Calculated properties

surface-fluorinated wurtzite ZnO(10-10), θ(F) = 11.9 nm⁻², reaction Zn(NH3)2* + 2 F* → Zn vacancy + ZnF2(NH3)2(g) at a top Zn atom (originally bonded to 4 F and 1 O), in-plane supercell area: 1.34 nm2 by HSE06-D3(BJ)//r2SCAN+rVV10 (remark: not checked against measurements; the surface is metastable, as it has a lower form) => E_des(etch product) 3.13 eV
chlorinated monoclinic HfO2(-111), with 9.2 Cl per nm², reaction HfBr3* + Cl* → Hf vacancy + HfClBr3(g) at a top Hf atom (originally bonded to 4 O and 3 Cl), 1.31 nm² cell by rev-vdW-DF2//r2SCAN+rVV10 (remark: not checked against measurements; includes the strain of a crowded layer; may include a rearrangement of the surface) => E_des(etch product) 1.12 eV
NiCl2(10-14), reaction Ni(PMe3)* + 2 Cl* → Ni vacancy + NiCl2(PMe3)(g) at a top Ni atom (originally bonded to 5 Cl), in-plane supercell area: 1.44 nm2 by rev-vdW-DF2//r2SCAN+rVV10 (remark: not checked against measurements; a structure isn't fully relaxed; another spin state is close in energy; its electronic state is in doubt) => E_des(etch product) 2.40 eV
clean α-Al2O3(0001) surface, reaction Al(Me2amd)3* + 3 H* (on O) → Al vacancy holding 3 H + Al(Me2amd)3(g) (Me2amd = N,N'-dimethylacetamidinate) at a top Al atom (originally bonded to 3 O), in-plane supercell area: 1.37 nm2 by r2SCAN+rVV10 (remark: not checked against measurements; a state may be metastable) => E_des(etch product) 4.25 eV
InF3(01-12), reaction In(CH3)* + 2 F* → In vacancy + InF2(CH3)(g) at a top In atom (originally bonded to 6 F), in-plane supercell area: 1.17 nm2 by r2SCAN+rVV10 (remark: not checked against measurements) => E_des(etch product) 3.81 eV
HfF4 (amorphous), reaction Hf(PMe3)2* + 4 F* → Hf vacancy + HfF4(PMe3)2(g) at a top Hf atom (originally bonded to 6 F), in-plane supercell area: 1.39 nm2 by r2SCAN+rVV10 (remark: not checked against measurements; a state may be metastable; one site of one small amorphous model) => E_des(etch product) 3.37 eV
(100) surface of β-ZrF4, reaction Zr(CO)* + 4 F* → Zr vacancy + ZrF4(CO)(g) at a top Zr atom (originally bonded to 6 F), in-plane supercell area: 1.54 nm2 by rev-vdW-DF2//r2SCAN+rVV10 (remark: not checked against measurements) => E_des(etch product) 2.65 eV
MgF2(110), reaction MgCl2* → Mg vacancy + MgCl2(g) at a top Mg atom (originally bonded to 5 F), in-plane supercell area: 1.58 nm2 by ωB97M-V//r2SCAN+rVV10 (remark: not checked against measurements; a state may be metastable) => E_des(etch product) 4.49 eV